Computed values

WNbSi$_{2}$ [Pmc2$_{1}$] / LDA / density of states N(E) averaged over approximately E$_{F}$ ± 0.2 eV: 0.690 states/eV per atom
CrTiHfN$_{3}$ [Imm2], +1% biaxial strain in the (001) plane / rSCAN / density of states N(E) averaged over approximately E$_{F}$ ± 0.2 eV: 0.306 states/eV per atom / spin polarization P close to the Fermi level: -25.10 % / largest on-site spin moment: 2.743 μ_B
MnPTe$_{3}$, sheet, -3% biaxial strain in its plane / PBEsol / density of states N(E) averaged over approximately E$_{F}$ ± 0.2 eV: 0.695 states/eV per atom / spin polarization P close to the Fermi level: -42.36 % / largest on-site spin moment: 1.751 μ_B
CoNiGeSi [Pmc2$_{1}$], +1.5% uniaxial strain along [010] / PBEsol / density of states N(E) averaged over approximately E$_{F}$ ± 0.2 eV: 0.344 states/eV per atom / strain energy E$_{s}$: 1.334 meV atom⁻¹ / applied uniaxial stress (σ > 0 for tension): 2.330 GPa